formula; space group; method; mean nearest-neighbour (NN) distance of tellurium for a coordination number of 3 [Å]
ordered Sn₀.₅Ge₀.₅Se₀.₅Te₀.₅; Pm, monoclinic; r2SCAN+rVV10; 2.858